Simulation summary

Cu2MgRe2Cl12 [P2] by DFT-HSE06 => calculated direct gap E_g^dir 1.20 eV
MgAs2O6 [P-31m] by r2SCAN+rVV10 => calculated direct gap E_g^dir 4.19 eV
NaMg5Nb5O17(SO4) [P1] by r2SCANh => calculated direct gap E_g^dir 5.11 eV, volumetric mass density 3.84 g/cm^3, formation energy with respect to competing phases 86 meV atom⁻¹
ordered Cd0.8Zn0.2S [R3m] by DFT-HSE06 => calculated direct gap E_g^dir 2.20 eV, calculated SOC-corrected band gap 2.17 eV